{"compound": "LiBrO3", "space_group": "P21", "method": "r2SCAN+rVV10", "average volume per atom [Å³/atom]": 14.8}